Formula; Symmetry; System; Method; Remark; Energy of substitution [eV]
Bi3InS6; Cmc21; P_S center (site 1 of 4), on 1 of 24 sublattice sites; PBEsol; -; 2.0
Nb5As4; I4/m; Cr_Nb center (12-fold site), on 1 of 15 sublattice sites; r2SCAN; doubtful: a missing or small moment may come from starting with too little spin, or none; 1.3
Sc2InN3; Pmmm; Cd_In center, on 1 of 4 sublattice sites; PBEsol; -; 1.6
Ga3Al2N4P; Cm; Hg substituting for Al (site 1 of 2), 1 in 6; MACE-MPA-0+D3(BJ) (machine-learned potential); -; 4.9
L21 TiCu2Al; -; Nb_Ti center, on 1 of 8 sublattice sites; LDA; -; 1.0
BaMnRhP2; I-4m2; Co_Mn center, on 1 of 5 sublattice sites; PBEsol; -; -0.2
Ru2Al3; I4/mmm; Cd_Ru center, on 1 of 10 sublattice sites; vdW-DF3-opt1; doubtful: it includes the strain energy of another functional's geometry; 2.3
Ca2AsH; Cmcm; Bi substituting for Ca (12-fold site), 1 in 16; r2SCAN; -; 3.2
YScCu2Ga2; P-3m1; Ti substituting for Sc, 1 in 6; r2SCAN+SOC; doubtful: it includes the strain energy of another functional's geometry; 0.6
arsenopyrite-type IrN2; -; O_N center (site 2 of 2), on 1 of 24 sublattice sites; PBEsol; -; -0.4
BaSi2; P4332; As substituting for Si, 1 in 16; r2SCAN+D3(BJ); -; -0.4
ScHf3Al8; P3m1; Sn substituting for Al (site 3 of 4), 1 in 24; MACE-MPA-0 (machine-learned potential); -; 1.1
pilsenite (Bi4Te3); R-3m; Pt substituting for Bi (6-fold site), 1 in 16; r2SCAN; -; 1.0
wolframite-type ScNbO4; P2/c; Ir_Sc center, on 1 of 8 sublattice sites; r2SCAN+D3(BJ)-ATM; -; 8.8
SrBi2O4; C2/m; H_O center (site 3 of 4), on 1 of 16 sublattice sites; rVV10; -; 4.0
chalcopyrite CuGaSe2; I-42d; Te_Ga center, on 1 of 8 sublattice sites; r2SCAN; -; 3.3
RuAgF6; P-31c; Ir_Ru center, on 1 of 6 sublattice sites; optB88-vdW; doubtful: it includes the strain energy of another functional's geometry; 1.7
Zn4S3Se; R3m; Hg_Zn center (site 3 of 4), on 1 of 16 sublattice sites; r2SCAN+rVV10; -; 1.7
TbIr3B2; P6/mmm; Ga substituting for B, 1 in 12; PET-OMat-S (machine-learned potential); -; 0.3
rocksaline MgMoN2; -; Te_Mo center, on 1 of 8 sublattice sites; LDA; -; 8.1
ZnC4H4O4; C2; N_C center (3-fold site), on 1 of 16 sublattice sites; PBEsol; -; 3.5
Al4PAs3; Pmn21; Zn_Al center (site 3 of 4), on 1 of 16 sublattice sites; AM05; doubtful: it includes the strain energy of another functional's geometry; 1.3
HfZrTi4N6; P3m1; F_N center (site 2 of 6), on 1 of 24 sublattice sites; r2SCAN+D3(BJ); -; 0.7
CaIrO4; P21/c; Ru_Ir center, on 1 of 4 sublattice sites; PET-OMat-S (machine-learned potential); -; -0.9